According to r²SCAN, the $\mathrm{Ti_{Ga}}$ defect in monoclinic InGaZnO$_{4}$ (P2/m, #10) (row-ordered Ga/Zn, charge state +1) (remark: such values missed their lab check, which had only other elements) has an initial-state Ga 2p binding-energy shift from the perfect crystal (one atom 3.2 Å from the defect's centre) of 0.52 eV, an initial-state Zn 2p binding-energy shift from the perfect crystal (mean over 4 atoms 3.3 Å from the defect's centre, the lower in value of 2 sorts there) of 0.43 eV, an initial-state Zn 2p binding-energy shift from the perfect crystal (mean over 2 atoms 3.3 Å from the defect's centre, the higher in value of 2 sorts there) of 0.48 eV, an initial-state Ga 2p binding-energy shift from the perfect crystal (mean over 2 atoms 3.3 Å from the defect's centre) of 0.38 eV and an initial-state In 3d binding-energy shift from the perfect crystal (one atom 3.6 Å from the defect's centre) of 0.33 eV.
According to BEEF-vdW on rev-vdW-DF2 geometries, an ordered monolayer of the thiol C4H10S (R-SH → RS* + ½ H2, R = butyl) on (0001) face of bare cobalt (surface density 3.81 molecules per nm², 1 in each cell) (remark: not checked against measurements) has a reaction energy per molecule (from the uncoated surface and the gas, negative if favourable) of -1.43 eV and a work function of the uncoated surface of 5.13 eV.
According to HSE06 on r2SCAN geometries, an O atom (bonded to 3 In and 1 Zn at 2.05 to 2.25 Å) in a-In–Ga–Zn–O with cation ratio In:Ga:Zn = 4:1:1 (defect-free, melt-quenched sample 1) (remark: such values missed their lab check; a learned potential made the glass) has a quadrupole coupling C_Q of ¹⁷O of 1.14 MHz.
At the r2SCAN+rVV10 level, HfO$_{2}$ in the polar orthorhombic Pca2_1 phase (biaxial strain +2% in the (001) film plane, domain-wall-free switching along the path that swaps polar and spacer layers) (remark: not checked against measurements; the path passes a structure below both polar states) shows a switching barrier of 32.1 meV per formula unit.
At the ωB97X-D3(BJ) level, gaseous CH2BrI⁺ (doublet, rearranged, cation of: bromoiodomethane) shows a zero-point energy of 0.764 eV, a lowest harmonic wavenumber of 163 cm-1 and a highest harmonic wavenumber of 3277 cm-1.
According to r2SCAN-D4/SMD//B3LYP-D4, HCl + Ti(OH)$_{2}$(OOH)(NHTi(OH)$_{3}$) → TiCl(OH)$_{2}$(OOH) + Ti(OH)$_{3}$(NH$_{2}$) (in water) (1 M undissociated species in pure water, implicit solvent only) (remark: checked against only a few measurements) has a Gibbs energy of reaction at 25 °C of -80.9 kJ/mol.
At the r2SCAN with HSE06 band edges level, a vanadium substitutional in diamond-cubic Ge (optimal growth conditions for doping, V at -0.68 eV and Ge at 0 eV on a chemical-potential scale where the pure elements are 0) (remark: an unsure finite-size correction; not checked against measurements) shows a formation energy with Fermi level at valence band top (charge -1) of 2.54 eV, a formation energy with Fermi level at valence band top (charge -2) of 3.63 eV and a formation energy with Fermi level in mid gap of 2.16 eV.
According to RPBE//r2SCAN+rVV10, the etch step (*Si)2SiCl2 + Cl2(g) → (*Si)SiCl3 + *SiCl (Cl2 breaking the Si-Si back bond; once the site has reacted with 1 Cl2) on Cl-terminated Si(100)-(2×1), one Cl per dimer atom (periodic surface cell, 1.18 nm² in area) (remark: not checked against measurements; includes the strain of a crowded layer) has an adsorption energy before reaction (negative if bound) of 0.14 eV and a reaction energy (from the separated reactants to the product) of -1.48 eV.
According to RPBE//rev-vdW-DF2, CH$_{2}$C(O)CHC(CH$_{2}$)O* → CH$_{2}$C(O)CHC(CH)O* + H* on Mo(111) has an activation barrier from the adsorbed reactant of 0.99 eV.
At the RPBE on rescaled rev-vdW-DF2 geometries level, Sb in place of one Ni atom 4.2 Å below the Al/Ni-terminated NiAl(110) surface (remark: the same calculation in rev-vdW-DF2 missed its lab check on pure metals) shows a substitution energy (Sb taken from gaseous SbH3 minus 3/2 H2, Ni returned to ferromagnetic solid Ni) of 2.95 eV.
According to LC-ωPBE-D3(BJ)/SMD//B3LYP-D4, rupture of the Ge–Si bond of Ge(SiH$_{3}$)(OH)$_{2}$-SiH$_{3}$ (a molecular model of SiGe) by F⁻-assisted water attack in aqueous medium (associative attack at 1 molar etchant, with 3 more water molecules included explicitly) (remark: this method missed its lab check; the change with temperature is unreliable; ωB97M-V's barriers for Ge and SiGe are far above those from measured etch rates) has a log10 of the Eyring rate per bond in s⁻¹ (80 °C, 1 mol/L of etchant) of -10.9.
At the r2SCAN ΔSCF on r2SCAN+rVV10 geometries level, a surface In atom (bonded to 3 P, and to Cl of the adsorbate; 0.4 Å below the adsorbate-free surface's top heavy atom; one of 2 alike) beside intact adsorbed HfCl4 on bare (110) face of InP (adsorbate coverage of 0.68 per nm²) (remark: its lab check passed, but had no case like this) shows a core-level In 3d5/2 binding-energy shift (relative to the substrate's own line) of 0.07 eV, an initial-state part of the In 3d5/2 shift (relative to the substrate's own line) of -0.15 eV and a final-state (screening) part of the In 3d5/2 shift (relative to the substrate's own line) of 0.22 eV.
At the r2SCAN+rVV10 level, initially bare bixbyite In2O3(111), after replacing 1.7 O per nm² by 2 Br each (1.78 nm² cell) shows a number of broken back bonds in the cell of 0.0.
According to LDA on r2SCAN+rVV10 geometries, an unsupported 6-cation-layer slab model of the rutile (P42/mnm) TiO$_{2}$ (101) surface (1:1 replacement of oxygen by NH, 2 per side in a 50 Å² (2×1) cell) (remark: not checked against measurements; these methods wrongly put other TiO2 phases below rutile) has an energy relative to the bulk rutile (P42/mnm) phase and free NH3 and H2O at 0 K of 409.0 meV per cation.
According to detailed balance with unit sticking on optB88-vdW//rev-vdW-DF2, surface-bound SiHCl$_{3}$ on silicon-terminated TaSi$_{2}$(10$\bar{1}$2) (remark: the same calculation in rev-vdW-DF2 missed its lab check on binding energies; some starts fell apart, so it may be short-lived) has a log10 of the desorption rate constant in s⁻¹ (200 °C) of 11.1, a log10 of the desorption rate constant in s⁻¹ (300 °C) of 11.8 and a log10 of the desorption rate constant in s⁻¹ (400 °C) of 12.3.
At the PBEsol level, F migration by the interstitial mechanism in Pt (Fm-3m) (path: the lowest for long-range travel) (remark: this method missed its lab check) shows a lowest principal value of the saddle's elastic dipole less the ground state's orientation average (positive if it expands the crystal) of -5.2 eV, a middle principal value of the saddle's elastic dipole less the ground state's orientation average (positive if it expands the crystal) of -0.4 eV and a highest principal value of the saddle's elastic dipole less the ground state's orientation average (positive if it expands the crystal) of 7.4 eV.
According to r²SCAN, O at a vacancy trap on the W sublattice of hexagonal WC (P$\bar{6}$m2, #187) (O with 5 W and 1 C neighbors, host C shifted to off-lattice positions) has a shortest O-W distance of 2.16 Å, a shortest O-C distance of 2.75 Å, a distance of O from the nearest ideal C site (a vacated one) of 0.08 Å and a distance of O from the nearest vacated W site of 2.3 Å.
At the a collision-limit estimate on ωB97M-V//PBE0-D3(BJ) level, the gas-phase reaction Zn(iPr-fmd)2 → Zn(iPr-fmd) + iPr-fmd (iPr-fmd: N,N'-diisopropylformamidinato) (remark: not checked against measurements) shows a log10 of an upper bound on the high-pressure rate constant in s⁻¹ (200 °C) of -19.6, a log10 of an upper bound on the high-pressure rate constant in s⁻¹ (300 °C) of -12.4 and a log10 of an upper bound on the high-pressure rate constant in s⁻¹ (400 °C) of -7.4.
According to PBEsol + transition-state theory with r2SCAN vibrations, Ru on Al's site paired with one Al vacancy in Ru2Al3 (I4/mmm) (remark: the same calculation in r2SCAN missed its lab check on diffusion in compounds; its lowest form is Ru vacancy plus 2 × Ru on Al's site; a lower path may exist; uses lower magnetic states in which it wasn't relaxed) has a log10 of the defect's own diffusion coefficient in cm²/s at 300 °C (along c) of -23.7.
At the r2SCAN+rVV10 level, the band of the bend of NH bonded to three Ga (the higher in wavenumber of 2 such; 10 modes per cell) on GaN(10$\bar{1}$0) fully covered with Ga–OH and N–H groups (one adsorbate per top-layer Ga or N) (computational cell 1.0 nm² in area) (remark: not checked against measurements) shows an infrared intensity (per cell, field normal to the surface) of 19 km/mol.
According to ωB97M-V//ωB97X-D3(BJ), the dissociation of SiHI$_{2}$⁻ into SiHI and I⁻ in the gas phase (remark: not checked against measurements) has a dissociation energy at 0 K of 1.69 eV.
At the rev-vdW-DF2 level, the band of the Si-O stretch of OH bonded to Si (mixed with the motion of the slab's own bonds; bend of OH bonded to Si; the higher in wavenumber of 2 such; one mode per cell) on (101) surface of α-cristobalite SiO$_{2}$ with 4.9 Q³ silanols/nm² (computational cell 1.6 nm² in area) shows a mean length of the stretching bonds of 1.644 Å.
At the HSE06 on r2SCAN geometries level, an O atom (bonded to 2 In and 2 Zn at 1.95 to 2.23 Å) in a-In–Ga–Zn–O with cation ratio In:Ga:Zn = 2:1:2 (defect-free, melt-quenched sample 3) (remark: such values missed their lab check; a learned potential made the glass) shows a quadrupole coupling C_Q of ¹⁷O of 2.05 MHz.
According to HISS, O vacancy with added N near the amorphous Al$_{2}$O$_{3}$/amorphous In$_{3}$GaZn$_{2}$O$_{8}$ interface (0.4 Å into the a-Al$_{2}$O$_{3}$ from interface 1) (remark: one site in one model; a lower structure may be missing; not checked against measurements) has a passivation reaction energy (negative if exothermic) exchanging atoms with N2 molecules (Fermi level at mid-gap of amorphous In3GaZn2O8) of 4.12 eV and a passivation reaction energy (negative if exothermic) from NH3, releasing 3/2 H2 (Fermi level at mid-gap of amorphous In3GaZn2O8) of 5.35 eV.
At the HSE06 level, N_O in amorphous In-Ga-Zn-O (In:Ga:Zn = 1:1:2) (E$_{F}$ = E$_{C}$, with ½N$_{2}$ and ½O$_{2}$ as reference states) (remark: a learned potential made the glass; not checked against measurements, and a related check on crystals missed) shows a standard deviation over sites of the formation energy (charge +1) of 0.52 eV and a standard deviation over sites of the formation energy (charge -1) of 0.28 eV.
At the ωB97M-V/SMD//B3LYP-D4 level, the second transition state in the aqueous cleavage of the Si-O bond of Si(OH)2-O in the ring Si(OH)2O(SiH2O)4 (a cluster model of SiO2) by acid hydrolysis with H3O⁺ (3 further explicit waters, etchant at 1 mol/L, associative path; at this point: H transfer) shows a Si-O Wiberg bond order (bond to the leaving group) of 0.45, an intrinsic atomic orbital charge on the central Si of 1.88 e and an intrinsic atomic orbital charge on the leaving O of -0.89 e.
At the ωB97X-D3(BJ) level, the gas-phase formation of W(SiCl$_{3}$)F$_{5}$ and SiCl$_{3}$F from WF$_{6}$ and Si$_{2}$Cl$_{6}$ by silylation shows a W-Si distance (new bond in the first product) of 2.57 Å, a W-Si Mayer bond order (new bond in the first product) of 0.87, a Hirshfeld charge on the W in the first product of 0.82 e, a Si-F distance (new bond in the second product) of 1.58 Å, a Si-F Mayer bond order (new bond in the second product) of 1.18 and a Hirshfeld charge on the Si in the second product of 0.42 e.
According to r²SCAN, volume self-diffusion in ruthenium (remark: this method missed its lab check) has an activation energy including any defect formation of 5.27 eV.
According to scalar-relativistic r2SCAN, an isolated pair of neutral Li and Cr atoms (lowest electronic state found, relative to the separate atoms) (remark: not checked against measurements) has an interaction energy (0.7 Å apart) of 68.69 eV, an interaction energy (0.8 Å apart) of 42.84 eV, an interaction energy (0.9 Å apart) of 27.03 eV, an interaction energy (1 Å apart) of 17.63 eV, an interaction energy (1.1 Å apart) of 12.16 eV and an interaction energy (1.2 Å apart) of 8.525 eV.
According to transition-state theory on optB88-vdW//r2SCAN+rVV10 (no better than guessing on published processes), the initial uptake of bis(ethylcyclopentadienyl)ruthenium after the inhibitor 1-hexyne (100 Pa; a layer with a one-molecule gap in each cell wherever it stays) on bare Cu(111) versus methylated amorphous SiO2 (a model of SiOCH), with 2.8 Si-CH3 and 1.4 OH per nm² (precursor at 10 Pa) (remark: r2SCAN+rVV10 missed its lab check on sticking probabilities; first steps on ideal surfaces, not a film's selectivity; one patch of a glass that a learned potential made; the slab may have a lower form; this approach missed its lab check on selectivity; uptake on Cu(111) is rough; uptake on SiOCH may be too high) has a log10 of the uptake rate on Cu(111) over that on SiOCH (250 °C) of -5.7 and a log10 of the uptake rate on Cu(111) over that on SiOCH (350 °C) of -5.4.
At the rev-vdW-DF2 level, CH$_{3}$CH$_{2}$CH$_{3}$ on Rh(111) shows a zero-point energy change on adsorption of -0.03 eV, a net Bader charge on the adsorbate of 0.00 e, a work function change on adsorption (one adsorbate per 1.01 nm²) of -0.47 eV and a highest harmonic wavenumber of the adsorbate of 2999 cm-1.
According to r²SCAN, an O atom (bonded to 3 Ga; 2.61 Å from the defect) at interstitial H (charge -1; as H on metal; nearest metals Ga at 1.6 Å, Ga at 2.5 Å, In at 2.7 Å, Ga at 2.9 Å and Ga at 3.4 Å) in a-In–Ga–Zn–O with cation ratio In:Ga:Zn = 1:4:1 (remark: such values missed their lab check; a learned potential made the glass; usually not the lowest form at this charge) has a quadrupole coupling C_Q of ¹⁷O of -3.86 MHz and a field-gradient asymmetry η of 0.83.